Calculated properties

At the PBEsol level, the (110) surface of Sc2NiGa in P4/mmm (6.8 Å film) shows a theoretical E_gap of 0.00 eV.
According to optPBE-vdW, the (100) surface of Ni6GeTe2 in I4mm (7.4 Å film) has a work function of 4.73 eV.
At the BLYP level, W3Ti2C2N3 in P3m1 shows a D(E) averaged from about 0.4 eV below to about 0.4 eV above E_F of 0.422 states/eV per atom.
According to SevenNet-l3i5+D3(BJ) (machine-learned potential), an anatase titania(101) slab (3.5 Å film) has a surface formation energy of 0.65 J/m^2. When TiO2 (anatase, I41/amd) is measured, the mean surface energy is 0.7 J/m².
According to PBEsol, Zn substituting for Cu in BaNiCu2 in R-3m (1 in 16) has a D(E) averaged from about 0.4 eV below to about 0.4 eV above E_F of 0.629 states/eV per atom.
At the r2SCAN level, RhMg2 in I4/mmm shows an enthalpy of formation of -0.44 eV per atom.
According to SevenNet-l3i5 (machine-learned potential), CuPbF4 in C2/m has a bulk modulus B_0 of 36 GPa.
At the r2SCAN+D3(BJ) level, Sc2AsPS8 in P1 shows a CBM effective mass of 0.88 m_e.
At the r2SCAN level, In6MnZr3 in Pm shows an enthalpy of formation of -0.31 eV per atom.
At the rMS-RPBEl level, a neutral Tl-on-Os antisite in OsTlO3 in R-3 (40-atom cell) shows a net magnetic moment of the simulation cell (spin only) of 1 μB and a maximum local spin moment of 1.154 μB.
At the LDA level, Au on the Cu site (next to 8 Al) in Al7Cu2NiPt2 in Cm (25% Au) shows a D(E) averaged from about 0.4 eV below to about 0.4 eV above E_F of 0.413 states/eV per atom.
According to r2SCAN, Ga3ZnY in I4mm has a D(E) averaged from about 0.2 eV below to about 0.2 eV above E_F of 0.204 states/eV per atom.
According to MACE-MPA-0 (machine-learned potential), SrAu3Ga in P4/nmm has an atomic volume of 23.1 Å³/atom.
According to PBEsol, Co on the Cd site in cadmium indate (CdIn2O4) in I41/amd (1 in 4) has a net magnetic moment of the simulation cell (spin only) of 3.074 μB and a maximum local spin moment of 2.514 μB.
According to r2SCAN, Cu3AgCa2P4 in P-4m2 has a unit-cell parameter a of 4.082 angstrom and a cell parameter along the c axis of 9.969 angstrom.
At the PBEsol level, In2CdCu2Se5 in Cm shows a Hill-averaged shear modulus G_H of 20.63 GPa, an E_VRH of 55.57 GPa, a ν (Hill average) of 0.346, a longitudinal sound speed in the polycrystalline material of 3.901 km/s, a polycrystalline transverse sound velocity of 1.891 km/s and a Debye temperature from elastic constants of 216.8 K.
According to PBEsol, a (001)-cut slab of gadolinium phosphide (GdP) (about 8 Å thick, with Zr for the outermost Gd) has a work function of 3.98 eV.
At the HSE06 level, S on the O site (site 2 of 2) in VMg5O6 in C2/m (1 in 18) shows a theoretical largest energy gap near the Fermi level of 2.932 eV, a theoretical ε(lowest unoccupied) − ε(highest occupied) of 2.932 eV, a net magnetic moment of the simulation cell (spin only) of 9 μB and a maximum local spin moment of 2.403 μB.
According to HISS, a ZrGe3(001) slab in Cmcm (11.5 Å film) has a theoretical E_gap of 0.00 eV.
At the r2SCAN+rVV10 level, PbSn2InCo2 in Cmmm shows a D(E) averaged from about 0.4 eV below to about 0.4 eV above E_F of 0.659 states/eV per atom and a mixing energy relative to CoInSn and CoSnPb in the P4/mbm structure of 6.889 meV atom⁻¹.
According to PBEsol, Hf2MgO5 in Cmcm has an enthalpy of formation of -3.43 eV per atom.
At the PBEsol level, a Ni7Co2Fe3(001) slab in C2 (6.0 Å film) shows a surface formation energy of 2.52 J/m^2.
According to EAM (force field), an Al2Mo4WTa(11-20) slab in R-3m (6.6 Å film) has a surface formation energy of 1.69 J/m^2.
At the PBEsol level, the (111) surface of Y6Al2N in Fm-3m (5.5 Å film) shows a D(E) averaged from about 0.2 eV below to about 0.2 eV above E_F of 1.296 states/eV per atom.
According to PBEsol, a neutral Te vacancy (8-fold site) in CeTe2 in P4/nmm (24-atom cell) has an average outward displacement of the defect's nearest neighbors of -0.159 angstrom and a largest atomic shift in the host crystal of 0.368 angstrom.
According to SCAN, Se on the O site in cubic perovskite FeBaO3 (16.7% Se) has a D(E) averaged from about 0.4 eV below to about 0.4 eV above E_F of 0.160 states/eV per atom, a spin polarization ratio near the Fermi energy of 47.24 %, a net magnetic moment of the simulation cell (spin only) of 8.002 μB and a maximum local spin moment of 3.397 μB.
According to r2SCAN, Ni9LaMg2 in R-3m has a D(E) averaged from about 0.4 eV below to about 0.4 eV above E_F of 0.901 states/eV per atom, a spin polarization ratio near the Fermi energy of -44.20 % and a maximum local spin moment of 0.433 μB.
According to HISS, a nanosheet of In2TeSe in Cm (4 layers) has a theoretical E_gap of 1.61 eV.
According to HSE06, the (100) surface of LaCuO3 in P21/c (12.8 Å film) has a theoretical E_g^dir of 2.831 eV.
According to r2SCAN, a Fe5O8(100) slab in C2/m (9.5 Å film) has a magnetic moment per atom of 1.38 μ_B/atom.
At the r2SCAN level, a SnPd2P(010) slab in Pnma (9.2 Å film) shows a work function of 4.69 eV.
At the r2SCAN level, Ni on the Pd site in Al2Cu2PdFeHf2 in Pmm2 (1 in 4) shows a D(E) averaged from about 0.4 eV below to about 0.4 eV above E_F of 0.434 states/eV per atom, a net magnetic moment of the simulation cell (spin only) of 0.000 μB and a maximum local spin moment of 1.957 μB.